With rev-vdW-DF2//r²SCAN+rVV10, we obtain for the removal of one surface atom as InCl3(g) on initially bare amorphous InGaZnO4, after replacing 3.4 O per nm² by 2 Cl each (1.16 nm² cell) (remark: not checked against measurements; a rebuilt layer, which a real surface needn't reach; an upper bound; one patch of a glass that a learned potential made) a removal energy (at the easiest site found, with any ligands taken from the surface) of 3.75 eV. Calculations on the removal of one surface atom as LaF3(g) on F-substituted hydroxylated hexagonal La₂O₃(0001) (rearranged OH termination, 2.5 OH replaced per nm²) (cell area 1.20 nm²) with rev-vdW-DF2//r²SCAN+rVV10 (remark: not checked against measurements; an upper bound) yield a removal energy (at the easiest site found, with any ligands taken from the surface) of 5.65 eV. With r²SCAN+rVV10, we obtain for the removal of one surface atom as AlF3(g) on HF-treated amorphous Al₂O₃ (bare before treatment, 2.7 HF/nm² adsorbed) (cell area 1.11 nm²) (remark: not checked against measurements; a rebuilt layer, which a real surface needn't reach; an upper bound; one patch of a glass that a learned potential made) a removal energy (at the easiest site found, with any ligands taken from the surface) of 5.55 eV. With RPBE//r²SCAN+rVV10, we obtain for the removal of one surface atom as MoF4(g) on initially bare Mo(110), after adsorbing 7.2 F per nm² (0.84 nm² cell) (remark: not checked against measurements; an upper bound) a removal energy (at the easiest site found, with any ligands taken from the surface) of 5.37 eV.